Computed values

B2 NiMn, (001) biaxial strain, ε_∥ = +2%, ε_⊥ = 0 by DFT (LDA) => electronic density of states near the Fermi level (within about 0.2 eV) 0.714 states/eV per atom, average v_F 3.790 10⁵ m/s, electron spin polarization in an energy window around E_F -60.27 %, largest single-site spin moment (m_max) 3.649 μ_B, energy relative to the unstrained structure 10.79 meV atom⁻¹, avg. in-plane stress (+ = tension) 7.193 GPa
Mn2NiAuPb2 [R3m] by PET-OMat-S (machine-learned potential) => elastic constant C44 22.34 GPa
cubic RbGeI3, external pressure of 1 GPa by DFT-r2SCAN => theoretical smallest direct gap 0.378 eV
Lu2MnS4 [Fd-3m, cubic], uniaxial strain ε = +0.5% along [110] by DFT-PBEsol => theoretical density 5.696 g cm⁻³, mean nearest-neighbor separation 2.468 Å, smallest first-neighbour distance of sulfur 2.395 Å, first-shell S bond distance (max.) 2.651 Å, average strain perpendicular to the loading direction -0.165 % [observed: unstrained Lu2MnS4 (spinel, Fd-3m): density = 5.44 g/cm³]
Zr3CN2 [Immm, orthorhombic] by DFT-PBEsol => volume per atom 12 Å³ per atom
SrHfO3 [P4/mbm] by HSE06@PBE => theoretical energy gap 5.5 eV [observed: SrHfO3 (cubic perovskite, Pm-3m): band gap = 6.1 eV]
Cd3S2Te [P-3m1, trigonal] by DFT-PBEsol => electronic density of states near the Fermi level (within about 0.2 eV) 0.191 states/eV per atom
GaInAsBi [Pmm2] by DFT-PBEsol => Voigt–Reuss–Hill shear modulus 20.99 GPa, Young's modulus (Voigt–Reuss–Hill average) 54.85 GPa
Al2BiSb [P-4m2] by HSE06@PBE => theoretical energy gap 0.9 eV
ordered Hf1.5Zr1.5O [C2, monoclinic], -1% (001) biaxial strain by DFT-PBEsol => electronic density of states near the Fermi level (within about 0.2 eV) 0.653 states/eV per atom, energy relative to the unstrained structure 3.164 meV atom⁻¹, avg. in-plane stress (+ = tension) -2.815 GPa
RbTlTe2 [P63/mmc, hexagonal] by r²SCAN+SOC => formation enthalpy -0.5 eV/atom
Ga6SbPTe4 [C2/m, monoclinic] by rSCAN => electronic density of states near the Fermi level (within about 0.4 eV) 0.327 states/eV per atom
ordered Ta0.5Nb0.5Al3 [Cmmm, orthorhombic] by DFT-PBEsol => unit-cell edge length a 5.411 Å, b-axis length 8.535 Å, cell parameter along the c axis 5.411 Å, theoretical density 5.792 g cm⁻³, mean nearest-neighbor separation 2.704 Å, smallest first-neighbour distance of aluminum 2.703 Å
AgCrO2 [C2/m] by DFT-HSE06 => magnetic moment per atom 0.0 μ_B/atom
TiWCP [R3m, rhombohedral], +3.6% (10-10) biaxial strain by DFT-PBEsol => electronic density of states near the Fermi level (within about 0.2 eV) 0.576 states/eV per atom, average v_F 3.599 10⁵ m/s, energy relative to the unstrained structure 39.58 meV atom⁻¹, avg. in-plane stress (+ = tension) 13.04 GPa
ordered In0.75Ga0.25Sb [Amm2, orthorhombic] by DFT-PBE => volume per atom 35 Å³ per atom